alpha-Ga2O3 in R-3c, +1.2% biaxial strain in the (10-10) plane | PBEsol (remark: doubtful) | hole effective mass (harmonic mean over directions) 1.283 m0
C20H14N2 in P-1 | vdW-DF2 (remark: doubtful) | hole effective mass (harmonic mean over directions) 3.246 m0
AgCu2VSe4 in P-42m | r2SCAN | hole effective mass (harmonic mean over directions) 0.646 m0 | modulus of rigidity (Hill average) 16.38 GPa | Hill-averaged Young's modulus 42.01 GPa | second-order elastic constant C11 68.12 GPa | second-order elastic constant C12 17.51 GPa
CaZrIrAl in F-43m | HSE06 (remark: doubtful) | hole effective mass (harmonic mean over directions) 0.668 m0
Li2InGaSe2Te2 in P1 | PBEsol (remark: doubtful) | hole effective mass (harmonic mean over directions) 0.725 m0
RbKZnS in F-43m | MS-B86bl | hole effective mass (harmonic mean over directions) 0.844 m0
Ag2HgSiS2Se2 in C2 | r2SCAN | hole effective mass (harmonic mean over directions) 0.965 m0
AsOF in P2_1, -0.5% biaxial strain parallel to (010) | AK13 | hole effective mass (harmonic mean over directions) 2.061 m0